Computed values

1. PdAl (Pm3̄m), on the lattice of PdCu: LDA density of electronic states g(E) within roughly 0.2 eV on either side of the Fermi level 0.294 states/eV per atom, average band velocity magnitude at EF 10.16 10⁵ m/s, direction-averaged Drude plasma frequency 8.524 eV, direction-averaged resistivity scaling figure of merit (ρ0λ) 7.485 10⁻¹⁶ Ω m²
2. IrPtAl₂ (Pmmm): mBEEF density of electronic states g(E) within roughly 0.2 eV on either side of the Fermi level 0.242 states/eV per atom, average band velocity magnitude at EF 9.105 10⁵ m/s